DFT results

Al<sub>2</sub>O<sub>4</sub>Zn spinel | r²SCAN | static dielectric constant: 8.6; vs experiment: static permittivity = 8.5 (spinel, ceramic, microwave frequency)
Pb(HCO2)(OH) in P-1 | r²SCAN | static dielectric constant: 11.9
Li2TaSbO6 in P-1 | r²SCAN | static dielectric constant: 13.2
NaCdVO<sub>4</sub> (sodium cadmium vanadium oxide) in Cmcm, No. 63 | r²SCAN | static dielectric constant: 14.2
Cl<sub>2</sub>F<sub>12</sub>Sr<sub>7</sub> in P-6, No. 174 | r²SCAN | static dielectric constant: 9.1
NaCuZrS3 in Cmcm | r²SCAN+rVV10 | static dielectric constant: 35.9
CsNaHfF<sub>6</sub> (cesium sodium hafnium fluoride) in Pnma, No. 62 | r²SCAN+rVV10 | static dielectric constant: 6.1
NaTlSe (sodium thallium selenide) in P4/nmm, No. 129 | r²SCAN | static dielectric constant: 22.0
SnS2 in Pnnm | r²SCAN+rVV10 | static dielectric constant: 67.8; vs experiment: SnS2 (P-3m1): static permittivity = 17.8 (in the basal plane, infrared reflectivity)
rhombohedral AlBiO<sub>3</sub> | r²SCAN | static dielectric constant: 47.6; vs experiment: static permittivity = 94.2 (rhombohedral, ceramic, 298 K)
KCaIrH6 in F-43m | r²SCAN | static dielectric constant: 9.4
KHfF<sub>5</sub> (potassium hafnium fluoride) in P-1, No. 2 | r²SCAN | static dielectric constant: 6.3
Al2O3 in Pna21 | GGA-PBEsol | static dielectric constant: 11.9; vs experiment: Al2O3 (corundum, R-3c): static permittivity = 9.8 (possibly at 500 C)
CsLiCl2 in P4/nmm | r²SCAN | static dielectric constant: 7.4
NaCl-type AgI | r²SCAN+rVV10 | static dielectric constant: 15.2; vs experiment: AgI (sphalerite, F-43m): static permittivity = 10
LiAlH<sub>4</sub> (lithium aluminum hydride) in I-4, No. 82 | r²SCAN | static dielectric constant: 3.6